Simulation summary

With r²SCAN+rVV10 with PBEsol's Born charges and ε∞, we obtain for TiO2:Ge (rutile, 1 Ge_Ti in 8 f.u.) ((110) film coherently strained to IrO2, space group Cm, ideal rutile axes with a ≤ b, single domain, constant strain, T = 0 K) (remark: this method missed its lab check; for one orientation of the dopants; seems to include a switch that may be irreversible; the cell is polar, so this may be a frozen ferroelectric's response; r2SCAN+rVV10 missed a lab check of how strain shifts anatase's soft mode; undoped rutile TiO2 comes out much too soft) an out-of-plane induced polarization at 1 MV/cm (softer sense) of 21.37 μC/cm² and a dielectric energy storage density under 1 MV/cm perpendicular to the film for the softer field sign of 6.62 J/cm³.
Calculations on a perovskite cell of 4 SrTiO3 units with 1 of its strontium atoms replaced by barium ((001) thin film, -1% in-plane biaxial strain, P4mm, pseudocubic setting with a ≤ b, single domain, clamped cell, 0 K) with PBEsol (remark: the same calculation in r2SCAN+rVV10 missed its lab check; for one orientation of the dopants; the cell is polar, so this may be a frozen ferroelectric's response; its symmetry isn't settled; r2SCAN+rVV10 missed a lab check of how strain shifts anatase's soft mode; omits the quantum motion that keeps real SrTiO3 non-polar) yield an out-of-plane induced polarization at 1 MV/cm (softer sense) of 5.74 μC/cm² and a dielectric energy storage density under 1 MV/cm perpendicular to the film for the softer field sign of 3.09 J/cm³.
With LDA, we obtain for CaTiO3 (perovskite) ((001) film at -2% biaxial strain, space group Pm, pseudocubic axes a ≤ b, single domain at 0 K and fixed strain) (remark: the same calculation in r2SCAN+rVV10 missed its lab check; seems to include a switch that may be irreversible; the cell is polar, so this may be a frozen ferroelectric's response; r2SCAN+rVV10 missed a lab check of how strain shifts anatase's soft mode; r2SCAN+rVV10 overestimates undoped CaTiO3's permittivity) an out-of-plane induced polarization at 1 MV/cm (softer sense) of 37.09 μC/cm² and a dielectric energy storage density under 1 MV/cm perpendicular to the film for the softer field sign of 3.42 J/cm³.
With r²SCAN+rVV10 with PBEsol's Born charges and ε∞, we obtain for KNbO3 (perovskite) ((001) thin film, -2% in-plane biaxial strain, P4mm, pseudocubic setting with a ≤ b, single domain, clamped cell, 0 K) (remark: this method missed its lab check; the cell is polar, so this may be a frozen ferroelectric's response; r2SCAN+rVV10 missed a lab check of how strain shifts anatase's soft mode) an out-of-plane induced polarization at 1 MV/cm (softer sense) of 1.19 μC/cm² and a dielectric energy storage density under 1 MV/cm perpendicular to the film for the softer field sign of 0.60 J/cm³.
With PBEsol, we obtain for MgO in the rock-salt structure with Be occupying 1 of the 16 Mg sites in the cell ((001) film at -2% biaxial strain, space group Cm, pseudocubic axes a ≤ b, single domain at 0 K and fixed strain) (remark: not checked against measurements; r2SCAN+rVV10 missed a lab check of how strain shifts anatase's soft mode; r2SCAN+rVV10 misses the rise in permittivity seen in real (Be,Mg)O films) an out-of-plane induced polarization at 1 MV/cm (softer sense) of 1.05 μC/cm² and a dielectric energy storage density under 1 MV/cm perpendicular to the film for the softer field sign of 0.53 J/cm³.
Calculations on rutile TiO2 with 2 Al_Ti and 1 V_O per 8-f.u. cell (lowest-energy configuration found, (101) film under -1% biaxial strain, space group P1, ideal rutile axes, single domain, 0 K, constant strain) with LDA (remark: the same calculation in r2SCAN+rVV10 missed its lab check; r2SCAN+rVV10 missed a lab check of how strain shifts anatase's soft mode; undoped rutile TiO2 comes out much too soft) yield an out-of-plane induced polarization at 1 MV/cm (softer sense) of 5.06 μC/cm² and a dielectric energy storage density under 1 MV/cm perpendicular to the film for the softer field sign of 2.53 J/cm³.
Calculations on Al-doped rutile TiO2 with 1 Al replacing Ti and 1 interstitial H per 8 formula units (lowest-energy configuration found, (001) film under +2% biaxial strain, space group P1, ideal rutile axes with a ≤ b, single domain, constant strain, 0 K) with LDA (remark: the same calculation in r2SCAN+rVV10 missed its lab check; r2SCAN+rVV10 missed a lab check of how strain shifts anatase's soft mode; undoped rutile TiO2 comes out much too soft) yield an out-of-plane induced polarization at 1 MV/cm (softer sense) of 12.29 μC/cm² and a dielectric energy storage density under 1 MV/cm perpendicular to the film for the softer field sign of 5.79 J/cm³.
With LDA, we obtain for perovskite SrTiO3 with 1 Hf for Ti in 4 formula units ((001) film at -1% biaxial strain, space group P1, pseudocubic axes a ≤ b, single domain at 0 K and fixed strain) (remark: the same calculation in r2SCAN+rVV10 missed its lab check; functionals give different space groups; for one orientation of the dopants; the cell is polar, so this may be a frozen ferroelectric's response; r2SCAN+rVV10 missed a lab check of how strain shifts anatase's soft mode; omits the quantum motion that keeps real SrTiO3 non-polar) an out-of-plane induced polarization at 1 MV/cm (softer sense) of 5.29 μC/cm² and a dielectric energy storage density under 1 MV/cm perpendicular to the film for the softer field sign of 2.92 J/cm³.
With PBEsol, we obtain for rutile TiO2 with 2 Al_Ti and 1 V_O per 16-f.u. cell (lowest-energy config. found, (001) film, 0% biaxial strain, SG Cm, ideal rutile axes a ≤ b, single-domain, 0 K, const. strain) (remark: the same calculation in r2SCAN+rVV10 missed its lab check; functionals disagree on whether it's polar; seems to include a switch that may be irreversible; the cell is polar, so this may be a frozen ferroelectric's response; r2SCAN+rVV10 missed a lab check of how strain shifts anatase's soft mode; undoped rutile TiO2 comes out much too soft) an out-of-plane induced polarization at 1 MV/cm (softer sense) of 35.93 μC/cm² and a dielectric energy storage density under 1 MV/cm perpendicular to the film for the softer field sign of 5.12 J/cm³.
With PBEsol, we obtain for TiO2:Ge (rutile, 1 Ge_Ti in 8 f.u.) (single-domain pseudomorphic (101) film on SnO2, P1 symmetry, referred to the ideal rutile axes, at constant strain and 0 K) (remark: the same calculation in r2SCAN+rVV10 missed its lab check; the cell is polar, so this may be a frozen ferroelectric's response; r2SCAN+rVV10 missed a lab check of how strain shifts anatase's soft mode; undoped rutile TiO2 comes out much too soft) an out-of-plane induced polarization at 1 MV/cm (softer sense) of 5.95 μC/cm² and a dielectric energy storage density under 1 MV/cm perpendicular to the film for the softer field sign of 2.99 J/cm³.
With LDA, we obtain for KTaO3 (perovskite) ((001) thin film, -2% in-plane biaxial strain, P4mm, pseudocubic setting with a ≤ b, single domain, clamped cell, 0 K) (remark: the same calculation in r2SCAN+rVV10 missed its lab check; the cell is polar, so this may be a frozen ferroelectric's response; r2SCAN+rVV10 missed a lab check of how strain shifts anatase's soft mode; the soft mode is very sensitive to the pseudopotentials) an out-of-plane induced polarization at 1 MV/cm (softer sense) of 3.66 μC/cm² and a dielectric energy storage density under 1 MV/cm perpendicular to the film for the softer field sign of 1.93 J/cm³.
With r²SCAN+rVV10 with PBEsol's Born charges and ε∞, we obtain for rutile TiO2 with 1 Al for Ti and 1 interstitial H in 8 formula units (lowest arrangement found, (101) film clamped to the lattice of RuO2, space group P1, the ideal rutile cell's axes, single domain at 0 K and fixed strain) (remark: this method missed its lab check; for one orientation of the dopants; r2SCAN+rVV10 missed a lab check of how strain shifts anatase's soft mode; undoped rutile TiO2 comes out much too soft) an out-of-plane induced polarization at 1 MV/cm (softer sense) of 11.36 μC/cm² and a dielectric energy storage density under 1 MV/cm perpendicular to the film for the softer field sign of 5.75 J/cm³.
Calculations on SrTiO3 (perovskite, 4 f.u. cell, 1 La in place of Sr, 1 Al in place of Ti) (lowest arrangement found, (001) film clamped to the lattice of LaNiO3, space group P2, pseudocubic axes a ≤ b, single domain at 0 K and fixed strain) with LDA (remark: the same calculation in r2SCAN+rVV10 missed its lab check; for one orientation of the dopants; r2SCAN+rVV10 missed a lab check of how strain shifts anatase's soft mode; omits the quantum motion that keeps real SrTiO3 non-polar) yield an out-of-plane induced polarization at 1 MV/cm (softer sense) of 5.57 μC/cm² and a dielectric energy storage density under 1 MV/cm perpendicular to the film for the softer field sign of 2.76 J/cm³.
With r²SCAN+rVV10 with PBEsol's Born charges and ε∞, we obtain for MgO in the rock-salt structure with Be occupying 4 of the 16 Mg sites in the cell (one quasi-random cell, (001) film clamped to the lattice of VN, space group P1, pseudocubic axes a ≤ b, single domain at 0 K and fixed strain) (remark: not checked against measurements; r2SCAN+rVV10 missed a lab check of how strain shifts anatase's soft mode; r2SCAN+rVV10 misses the rise in permittivity seen in real (Be,Mg)O films) an out-of-plane induced polarization at 1 MV/cm (softer sense) of 0.91 μC/cm² and a dielectric energy storage density under 1 MV/cm perpendicular to the film for the softer field sign of 0.46 J/cm³.
With LDA, we obtain for Al/F co-substituted rutile TiO2 (1 Ti-site Al and 1 O-site F per 8 f.u.) (fully strained single-domain (101) epilayer on MoO2, lowest-energy configuration sampled, SG P1, axes as in ideal rutile, at 0 K and constant strain) (remark: the same calculation in r2SCAN+rVV10 missed its lab check; functionals disagree on how polar it is; for one orientation of the dopants; the cell is polar, so this may be a frozen ferroelectric's response; r2SCAN+rVV10 missed a lab check of how strain shifts anatase's soft mode; undoped rutile TiO2 comes out much too soft) an out-of-plane induced polarization at 1 MV/cm (softer sense) of 12.53 μC/cm² and a dielectric energy storage density under 1 MV/cm perpendicular to the film for the softer field sign of 5.90 J/cm³.
With LDA, we obtain for a perovskite cell of 4 SrTiO3 units with 1 of its titanium atoms replaced by zirconium (film orientation: (110), biaxial strain: +2%, space group: P1, axes: pseudocubic with a ≤ b, single domain, temperature: 0 K, fixed strain) (remark: the same calculation in r2SCAN+rVV10 missed its lab check; for one orientation of the dopants; seems to include a switch that may be irreversible; the cell is polar, so this may be a frozen ferroelectric's response; r2SCAN+rVV10 missed a lab check of how strain shifts anatase's soft mode; omits the quantum motion that keeps real SrTiO3 non-polar) an out-of-plane induced polarization at 1 MV/cm (softer sense) of 16.36 μC/cm² and a dielectric energy storage density under 1 MV/cm perpendicular to the film for the softer field sign of 9.26 J/cm³.